DFT results

Compound	Symmetry	System	Theory	Remark	Result
Cu4Sn3Bi	Pmm2	Pb substituting for Bi, 1 in 4	r2SCAN+SOC	-	density of electronic states g(E) within roughly 0.4 eV on either side of the Fermi level 0.342 states/eV per atom
IrMoRe₂Ta₄	Pmmm, #47	-	HSE06	-	density of electronic states g(E) within roughly 0.4 eV on either side of the Fermi level 0.280 states/eV per atom; G_VRH 151.3 GPa; Young's modulus (Voigt–Reuss–Hill average) 386.9 GPa; ω_max(Γ) of the simulation cell 260.2 cm-1; ν_H 0.279; isotropic aggregate V_P 5.271 km s⁻¹
Au₃GeMg₄	P4/mmm, #123	neutral vacant Au site (next to 6 Au and 8 Mg), 32-atom host supercell	r2SCAN	doubtful	density of electronic states g(E) within roughly 0.4 eV on either side of the Fermi level 0.253 states/eV per atom
AgBiNi₂Pd₄	P4/mmm, #123	-	r2SCAN	-	density of electronic states g(E) within roughly 0.4 eV on either side of the Fermi level 0.717 states/eV per atom; spin polarisation in the vicinity of the Fermi level -49.51 %; G_VRH 42.20 GPa; Young's modulus (Voigt–Reuss–Hill average) 115.0 GPa; elastic modulus C11 213.3 GPa; elastic modulus C12 69.59 GPa
CCrNTi	P1̄, #2	neutral vacant Cr site (next to 4 C and 2 N), 32-atom host supercell	r2SCAN	-	density of electronic states g(E) within roughly 0.4 eV on either side of the Fermi level 0.229 states/eV per atom; spin polarisation in the vicinity of the Fermi level 2.28 %; total magnetic moment per cell 1.664 Bohr magnetons; maximum site-projected spin moment 2.456 Bohr magnetons
TaNbAgS4	-	sheet	TM	-	density of electronic states g(E) within roughly 0.4 eV on either side of the Fermi level 0.416 states/eV per atom
Al₄Pt₃Rh	R3, #146	-	HISS	-	density of electronic states g(E) within roughly 0.4 eV on either side of the Fermi level 0.352 states/eV per atom
Ca₂Nb₃O₈	C2/m, #12	neutral vacant Ca site, 26-atom host supercell	AM05	-	density of electronic states g(E) within roughly 0.4 eV on either side of the Fermi level 0.146 states/eV per atom
CdS₂Sn	P4/mmm, #123	neutral S-on-Sn antisite defect, 32-atom host supercell	PBEsol	-	density of electronic states g(E) within roughly 0.4 eV on either side of the Fermi level 0.222 states/eV per atom
PdSe₂	Pa3̄, #205	Sb substituting for Pd, 1-in-8 replacement	PBEsol	-	density of electronic states g(E) within roughly 0.4 eV on either side of the Fermi level 0.549 states/eV per atom
AlCa₂Rh₄Si₃	P4̄m2, #115	neutral vacant Al site, 40-atom host supercell	r2SCAN	-	density of electronic states g(E) within roughly 0.4 eV on either side of the Fermi level 0.387 states/eV per atom
CoCuNiSi	F4̄3m, #216	-	r2SCAN	-	density of electronic states g(E) within roughly 0.4 eV on either side of the Fermi level 0.512 states/eV per atom; spin polarisation in the vicinity of the Fermi level -17.89 %; maximum site-projected spin moment 1.136 Bohr magnetons